Calculated properties

With DD-r2SCANH, we obtain for AgTlGeF$_6$ [No. 149] (under biaxial strain of -4.5% in the (0001) plane) a computed band gap of 7.67 eV.

Calculations on SnTi$_2$CGe$_2$ [No. 119] (fixed SnSi$_2$CGe$_2$ cell) with HSE06 yield a computed band gap of 0.00 eV.